hybrid DFT (HSE06) run on NbCo4Ni (space group F-43m), neutral vacant Ni site (Va_Ni), 24-atom cell, from the pure elements (remark: doubtful: it includes the strain energy of another functional's geometry) finished: formation energy = 1.51 eV
HISS+SOC run on Y3C, (11-20) film, about 7 Å thick, with La for the outermost Y finished: calculated band gap = 0.00 eV
DFT (r2SCAN) run on KLaFe2O6 (space group P4/mmm), substitutional Zn impurity at the Fe site (Zn_Fe), 1 in 8 finished: substitution energy = 1.25 eV
WC run on CuGa5 (space group I4/mcm), neutral Cu interstitial, 24-atom cell finished: density of states within about 0.4 eV of the Fermi level = 0.337 states/eV per atom